Relaxed structures from a DFT study of Si on P's site at the In core of the 30° Shockley partial in InP (F-43m)

They can include metastable forms and reference structures, such as a clean host or a free molecule. Learned potentials proposed many of the starting structures, and made any amorphous part.

The defect in the dipole's cell (In288P287Si, net moment 1 μB), relaxed in r2SCAN:
576
Lattice="22.3452 -20.4671 0.9988 21.172 20.4671 -0.9253 0 0 16.707" pbc="T T T"
P 13.005 9.783 -0.404
In 27.543 7.226 -0.255
P 27.51 9.781 -0.256
In 15.429 10.635 -0.276
In 29.906 10.645 -0.341
P 15.462 13.195 -0.254
P 17.893 6.389 -0.226
P 25.14 6.376 -0.193
In 20.311 7.23 -0.191
P 20.282 9.785 -0.207
In 22.694 10.631 -0.202
P 22.697 13.188 -0.164
In 17.883 14.044 -0.174
In 25.102 14.039 -0.199
In 25.214 3.82 -0.133
P 17.969 16.604 -0.083
P 25.131 16.594 -0.116
In 20.389 17.468 -0.059
In 15.86 0.442 0.035
In 22.943 0.414 0.028
P 13.522 -0.479 0.14
In 28.011 -2.993 0.234
In 13.548 -3.034 0.294
P 30.53 -7.25 0.391
Si 32.975 -3.73 0.363
In 11.175 -6.565 0.484
In 32.951 -6.299 0.479
P 11.226 -4.05 0.495
P 8.736 -7.281 0.62
In 6.346 -3.004 0.738
In 35.389 -2.968 0.846
P 6.392 -0.441 0.873
In 4.058 0.471 0.993
P 42.962 -0.439 1.098
In 40.569 0.426 1.161
P 4.407 3.005 1.244
P 35.687 -0.409 1.283
In 6.859 3.835 1.304
P 6.921 6.389 1.421
In 35.958 3.906 1.509
P 9.975 -0.636 1.632
P 35.973 6.452 1.556
In 9.36 7.207 1.618
P 11.892 2.921 1.718
P 33.545 3.146 1.716
In 31.141 7.293 1.703
P 31.129 9.837 1.732
In 11.8 10.664 1.673
In 14.303 3.826 1.845
P 14.245 6.38 1.765
P 28.757 6.398 1.83
P 16.651 9.788 1.823
In 26.307 10.631 1.839
In 28.81 3.841 1.885
P 21.522 6.379 1.905
In 16.667 7.231 1.852
In 23.932 7.226 1.894
P 23.901 9.782 1.883
In 19.07 10.635 1.88
P 19.09 13.193 1.916
P 26.303 13.187 1.875
In 21.503 14.046 1.934
P 19.182 2.977 1.955
P 26.421 2.97 1.961
In 21.594 3.824 1.971
P 21.569 16.604 2.026
In 23.978 17.471 1.999
P 24.177 -0.441 2.114
P 31.291 -0.435 2.068
In 12.244 0.412 2.143
In 19.347 0.428 2.135
In 26.578 0.415 2.077
In 33.55 0.656 2.14
In 21.94 -16.615 2.247
P 16.947 -0.427 2.186
P 19.533 -17.48 2.293
P 22.007 -14.057 2.334
In 24.423 -13.206 2.34
In 21.998 -6.389 2.34
P 21.928 -3.835 2.264
In 17.102 -2.979 2.299
In 24.344 -2.993 2.271
In 17.208 -13.183 2.394
P 17.203 -10.631 2.426
P 24.446 -10.648 2.372
In 19.613 -9.788 2.375
In 26.868 -9.801 2.416
P 19.585 -7.234 2.358
P 26.861 -7.242 2.386
In 14.752 -6.402 2.447
In 29.29 -6.386 2.448
P 14.708 -3.846 2.408
P 29.214 -3.825 2.381
In 31.661 -2.993 2.393
In 9.962 -3.101 2.477
P 31.728 -10.69 2.561
In 12.374 -9.814 2.566
P 12.356 -7.265 2.609
P 34.164 -7.244 2.599
In 7.531 -6.433 2.717
In 36.586 -6.402 2.823
P 7.559 -3.882 2.776
In 7.824 0.432 2.803
P 36.68 -3.838 2.91
In 39.112 -3.016 3.018
P 2.974 -0.436 3.101
P 39.375 -0.459 3.237
In 0.586 0.438 3.159
In 37.009 0.423 3.329
P 8.135 2.93 3.377
P 37.118 2.99 3.57
In 10.593 3.726 3.745
P 10.585 6.307 3.729
In 34.775 7.277 3.662
In 32.343 4 3.805
P 32.344 6.522 3.796
In 13.004 7.207 3.839
P 13.01 9.774 3.78
In 29.922 10.662 3.832
In 27.548 7.245 3.92
P 27.521 9.8 3.919
In 15.43 10.638 3.903
P 15.456 13.201 3.924
P 15.526 2.969 3.971
P 30.006 3.003 3.98
In 17.953 3.819 4.028
In 25.211 3.827 4.041
P 17.887 6.375 3.952
P 25.147 6.383 3.981
In 20.305 7.225 3.988
P 20.285 9.783 3.969
In 22.697 10.636 3.975
P 22.714 13.195 4.011
In 17.879 14.04 4.008
In 25.122 14.055 3.977
In 30.091 0.438 4.137
P 22.812 2.971 4.066
P 17.955 16.599 4.112
P 25.192 16.617 4.059
In 20.371 17.463 4.125
P 20.581 -0.436 4.209
P 27.725 -0.449 4.21
In 15.661 0.426 4.237
In 22.975 0.42 4.192
P 23.132 -17.471 4.334
In 25.552 -16.608 4.339
In 20.719 -2.988 4.347
In 18.343 -16.612 4.394
P 25.629 -14.052 4.433
In 20.804 -13.2 4.429
P 23.208 -7.239 4.437
In 18.379 -6.393 4.449
P 18.317 -3.839 4.38
P 25.548 -3.843 4.389
In 27.968 -2.999 4.431
P 13.221 -0.434 4.369
P 18.394 -14.053 4.472
In 28.055 -13.205 4.5
P 20.814 -10.642 4.462
P 28.092 -10.644 4.516
In 16.002 -9.795 4.525
In 23.23 -9.795 4.457
P 15.975 -7.244 4.519
In 25.631 -6.4 4.462
In 13.475 -2.984 4.475
P 13.601 -10.65 4.621
In 30.522 -9.793 4.626
P 30.533 -7.221 4.566
P 32.979 -3.746 4.576
In 11.113 -6.356 4.671
In 32.963 -6.33 4.655
P 11.058 -3.765 4.688
P 8.732 -7.253 4.796
In 6.434 -2.996 4.907
In 35.44 -3.006 4.994
P 6.738 -0.437 4.997
In 4.292 0.431 5.136
P 42.884 -0.442 5.29
In 33.547 0.661 5.3
P 35.792 -0.466 5.412
In 40.497 0.433 5.366
P 4.446 2.985 5.411
In 6.885 3.821 5.462
P 6.934 6.382 5.583
In 35.965 3.911 5.672
P 35.974 6.454 5.741
In 9.366 7.21 5.786
In 11.799 10.67 5.842
P 11.842 2.886 5.926
P 33.56 3.128 5.852
P 14.233 6.355 5.949
In 31.133 7.304 5.904
P 31.126 9.845 5.913
In 14.276 3.793 6.035
P 28.748 6.41 6.008
In 16.658 7.218 6.028
P 16.65 9.778 5.997
In 26.306 10.627 6.017
P 19.189 2.975 6.128
P 26.406 2.975 6.139
In 21.6 3.823 6.146
In 28.79 3.857 6.052
P 21.525 6.377 6.08
In 23.934 7.224 6.069
P 23.901 9.779 6.059
In 19.07 10.627 6.056
P 19.096 13.186 6.089
P 26.298 13.18 6.058
In 21.508 14.045 6.105
P 31.424 -0.406 6.196
P 21.579 16.604 6.192
In 23.986 17.48 6.157
P 16.968 -0.437 6.282
P 24.143 -0.444 6.308
In 19.362 0.426 6.27
In 26.531 0.42 6.284
In 21.929 -16.611 6.429
P 19.518 -17.476 6.476
P 22.002 -14.053 6.512
In 24.417 -13.195 6.519
P 24.447 -10.638 6.548
P 19.58 -7.235 6.543
In 21.994 -6.393 6.522
P 14.708 -3.856 6.534
P 21.916 -3.838 6.454
P 29.251 -3.815 6.54
In 17.101 -2.988 6.455
In 24.327 -2.995 6.461
In 17.209 -13.183 6.574
P 17.202 -10.631 6.611
In 19.612 -9.789 6.557
In 26.872 -9.794 6.596
P 26.866 -7.233 6.563
In 14.757 -6.409 6.605
In 29.295 -6.381 6.636
In 31.685 -2.948 6.595
In 12.104 0.404 6.565
P 31.73 -10.684 6.735
In 12.373 -9.82 6.702
P 12.358 -7.273 6.698
P 34.163 -7.225 6.782
In 7.526 -6.448 6.906
In 9.927 -3.099 6.917
In 36.593 -6.399 7.01
P 7.529 -3.902 6.997
P 36.643 -3.834 7.115
In 39.084 -2.998 7.198
P 3.004 -0.424 7.189
In 7.682 0.45 7.231
In 0.608 0.439 7.277
P 39.277 -0.437 7.437
In 36.883 0.461 7.576
P 8.091 2.968 7.579
P 9.932 -0.627 7.744
P 37.091 3.012 7.756
In 34.759 7.288 7.844
In 10.562 3.747 7.941
P 10.576 6.324 7.907
In 32.348 3.907 7.969
P 32.351 6.459 7.961
In 12.999 7.216 8.012
P 13.008 9.787 7.951
In 29.906 10.646 8.015
P 15.558 2.971 8.143
P 29.986 3.007 8.136
P 17.896 6.387 8.127
In 27.539 7.233 8.106
P 20.286 9.783 8.147
P 27.509 9.786 8.1
In 15.434 10.635 8.076
P 15.465 13.198 8.099
In 30.161 0.461 8.247
P 22.805 2.969 8.249
In 17.97 3.836 8.2
In 25.209 3.823 8.227
P 25.138 6.378 8.162
In 20.314 7.228 8.164
In 22.697 10.63 8.152
P 22.701 13.186 8.189
In 17.889 14.044 8.178
In 25.104 14.038 8.155
P 25.135 16.593 8.238
P 17.964 16.604 8.269
In 20.386 17.471 8.293
P 20.531 -0.432 8.396
P 27.775 -0.436 8.353
In 15.862 0.44 8.39
In 22.935 0.416 8.383
P 23.14 -17.473 8.501
In 25.563 -16.61 8.499
In 20.695 -2.984 8.527
P 13.523 -0.48 8.494
In 18.328 -16.615 8.578
P 25.633 -14.054 8.599
In 20.8 -13.202 8.609
P 20.818 -10.645 8.64
In 23.233 -9.796 8.636
P 23.215 -7.239 8.613
In 18.362 -6.389 8.629
In 25.635 -6.394 8.641
P 18.289 -3.833 8.561
P 25.571 -3.837 8.557
In 13.549 -3.034 8.648
In 27.992 -2.985 8.601
P 18.391 -14.056 8.652
In 28.062 -13.218 8.667
P 28.093 -10.654 8.692
In 15.984 -9.791 8.705
P 15.953 -7.236 8.7
P 30.529 -7.228 8.749
P 32.975 -3.749 8.738
P 13.572 -10.624 8.8
In 30.521 -9.801 8.806
In 11.176 -6.565 8.838
In 32.953 -6.331 8.844
P 11.227 -4.05 8.848
P 8.737 -7.28 8.975
In 6.35 -3.004 9.092
In 35.415 -2.937 9.201
P 6.394 -0.441 9.226
In 4.06 0.473 9.346
P 42.942 -0.435 9.444
In 40.541 0.425 9.507
P 35.607 -0.396 9.616
P 4.409 3.006 9.598
In 6.861 3.837 9.658
P 6.923 6.392 9.775
In 35.922 3.891 9.872
P 35.968 6.441 9.911
P 9.976 -0.637 9.986
P 33.519 3.123 10.046
In 9.362 7.209 9.972
In 11.798 10.672 10.022
P 11.893 2.92 10.071
P 14.248 6.376 10.115
In 31.143 7.288 10.06
P 31.13 9.833 10.085
In 14.305 3.822 10.197
P 28.757 6.395 10.184
In 16.669 7.23 10.204
P 16.655 9.787 10.174
P 23.902 9.782 10.239
In 19.073 10.634 10.232
In 26.308 10.632 10.197
P 26.304 13.187 10.231
P 31.261 -0.456 10.348
P 19.184 2.976 10.311
P 26.422 2.971 10.316
In 21.596 3.823 10.329
In 28.815 3.837 10.252
P 21.523 6.378 10.261
In 23.933 7.226 10.253
P 19.093 13.192 10.268
In 21.505 14.046 10.286
In 23.98 17.472 10.349
In 26.568 0.415 10.437
P 21.572 16.605 10.373
P 16.948 -0.427 10.541
P 24.169 -0.441 10.468
In 12.245 0.411 10.497
In 19.349 0.428 10.493
P 19.524 -17.483 10.646
In 21.933 -16.617 10.6
P 21.922 -3.837 10.617
In 24.335 -2.994 10.627
P 22.004 -14.06 10.687
In 24.421 -13.208 10.694
P 24.445 -10.649 10.726
In 19.61 -9.791 10.729
P 19.582 -7.236 10.712
P 26.857 -7.245 10.741
In 21.995 -6.391 10.694
P 29.229 -3.837 10.717
In 17.101 -2.98 10.655
In 33.505 0.656 10.692
In 17.2 -13.189 10.75
P 17.201 -10.636 10.779
In 26.868 -9.804 10.772
In 14.752 -6.402 10.802
In 29.283 -6.396 10.822
P 14.707 -3.846 10.763
In 9.963 -3.101 10.831
In 31.654 -2.962 10.76
P 31.728 -10.684 10.918
In 12.373 -9.815 10.921
P 12.355 -7.266 10.963
P 34.163 -7.221 10.961
In 7.532 -6.434 11.072
P 7.561 -3.883 11.131
In 36.596 -6.4 11.179
In 7.824 0.432 11.156
P 36.657 -3.839 11.271
In 39.102 -3.012 11.366
P 2.967 -0.435 11.449
In 0.576 0.438 11.505
P 39.359 -0.459 11.584
In 36.968 0.373 11.695
P 8.135 2.93 11.73
P 37.095 2.959 11.919
In 34.772 7.274 12.017
In 10.593 3.726 12.098
P 10.585 6.306 12.081
P 13.011 9.771 12.12
In 32.374 3.985 12.164
P 32.345 6.514 12.151
In 13.004 7.205 12.185
In 29.925 10.657 12.188
P 15.527 2.969 12.325
P 30.029 2.977 12.319
P 17.886 6.376 12.306
P 25.151 6.38 12.337
In 20.305 7.226 12.342
In 27.554 7.24 12.277
P 20.284 9.783 12.323
P 27.523 9.795 12.275
In 15.43 10.636 12.253
In 22.697 10.637 12.329
P 15.457 13.198 12.278
In 25.121 14.056 12.332
P 22.817 2.971 12.424
In 17.952 3.82 12.383
In 25.219 3.822 12.401
P 22.713 13.196 12.365
In 17.878 14.041 12.358
P 25.191 16.618 12.412
In 30.111 0.399 12.473
P 17.961 16.599 12.45
In 20.373 17.464 12.47
P 27.727 -0.455 12.556
P 20.587 -0.435 12.567
In 15.662 0.425 12.591
In 22.984 0.419 12.555
P 23.128 -17.472 12.685
In 18.315 -16.626 12.745
In 25.55 -16.609 12.692
P 18.318 -3.839 12.735
P 25.554 -3.846 12.731
In 20.72 -2.988 12.703
P 13.221 -0.435 12.723
P 18.388 -14.063 12.824
P 25.628 -14.053 12.786
In 20.796 -13.206 12.781
P 20.812 -10.647 12.815
In 23.227 -9.799 12.81
P 23.207 -7.242 12.79
In 18.379 -6.392 12.803
In 25.628 -6.402 12.82
In 13.475 -2.985 12.83
In 27.975 -3.002 12.782
In 28.054 -13.205 12.855
P 28.093 -10.644 12.872
In 16.002 -9.796 12.879
P 15.975 -7.245 12.872
P 30.536 -7.22 12.928
P 32.979 -3.726 12.887
P 13.601 -10.651 12.975
In 30.523 -9.792 12.988
In 11.113 -6.357 13.025
In 32.96 -6.31 13.029
P 11.058 -3.766 13.043
P 8.732 -7.257 13.151
In 6.433 -2.997 13.26
P 6.734 -0.437 13.349
In 35.446 -2.987 13.381
In 4.288 0.43 13.486
In 33.576 0.645 13.5
P 42.881 -0.442 13.638
In 40.491 0.429 13.715
P 35.827 -0.474 13.828
P 4.443 2.983 13.763
In 6.882 3.818 13.815
P 6.932 6.378 13.937
In 35.953 3.903 14.022
P 35.978 6.45 14.091
In 9.364 7.206 14.139
P 33.568 3.102 14.22
In 11.801 10.663 14.186
P 11.84 2.886 14.279
P 14.23 6.356 14.3
In 31.14 7.295 14.26
P 31.129 9.838 14.269
In 14.274 3.794 14.387
In 28.817 3.834 14.393
P 21.525 6.378 14.434
P 28.757 6.394 14.36
In 16.655 7.219 14.381
In 23.935 7.224 14.423
P 16.647 9.778 14.35
P 23.9 9.779 14.413
In 19.066 10.63 14.408
In 26.306 10.625 14.37
P 19.092 13.188 14.443
P 26.297 13.179 14.411
P 31.451 -0.379 14.532
P 19.19 2.976 14.483
P 26.424 2.969 14.494
In 21.601 3.823 14.501
In 21.505 14.046 14.458
P 21.576 16.605 14.542
In 23.984 17.48 14.51
P 16.969 -0.436 14.637
In 19.364 0.427 14.625
In 26.562 0.413 14.645
P 24.165 -0.443 14.667
P 19.513 -17.479 14.822
In 21.922 -16.613 14.778
P 21.925 -3.836 14.805
In 17.102 -2.987 14.81
In 24.34 -2.996 14.81
P 22 -14.055 14.864
In 17.209 -13.184 14.926
In 24.415 -13.196 14.871
P 24.446 -10.64 14.901
In 19.613 -9.789 14.91
P 19.582 -7.234 14.897
P 26.869 -7.234 14.916
In 21.996 -6.391 14.876
P 14.709 -3.855 14.889
P 29.259 -3.808 14.871
In 12.103 0.404 14.918
P 17.204 -10.631 14.964
In 26.87 -9.793 14.951
In 14.758 -6.409 14.959
In 29.298 -6.371 15.001
In 31.705 -2.909 14.954
P 31.729 -10.691 15.091
In 12.374 -9.821 15.055
P 12.359 -7.273 15.052
P 34.164 -7.248 15.13
In 7.525 -6.449 15.259
In 9.926 -3.1 15.271
In 36.585 -6.399 15.362
P 7.527 -3.903 15.351
P 36.675 -3.843 15.471
In 39.097 -3.002 15.542
P 3.003 -0.425 15.541
In 0.606 0.437 15.627
In 7.679 0.449 15.583
P 39.316 -0.444 15.807
In 36.931 0.463 15.93
P 8.089 2.966 15.932
P 9.93 -0.627 16.095
P 37.106 3.017 16.103
In 34.764 7.29 16.19
In 10.56 3.746 16.295
In 32.367 3.902 16.308
P 10.575 6.322 16.261
P 32.359 6.456 16.323
In 12.997 7.216 16.365
P 15.556 2.974 16.497
P 30.005 3.005 16.497
In 30.215 0.457 16.598
P 22.81 2.968 16.601
In 17.967 3.839 16.553
P 20.537 -0.431 16.749
P 27.817 -0.436 16.722
P 23.136 -17.474 16.851
In 18.338 -16.611 16.929
In 25.559 -16.615 16.85
P 18.294 -3.831 16.914
P 25.581 -3.834 16.909
In 20.702 -2.983 16.879
P 18.396 -14.052 17.004
P 25.628 -14.06 16.951
In 20.804 -13.2 16.962
In 28.056 -13.226 17.02
P 28.084 -10.666 17.044
P 20.82 -10.642 16.993
In 23.235 -9.793 16.989
P 23.218 -7.236 16.967
In 18.365 -6.387 16.982
In 25.639 -6.392 16.992
In 15.987 -9.789 17.057
P 15.955 -7.234 17.053
P 13.575 -10.623 17.153
In 30.509 -9.808 17.158
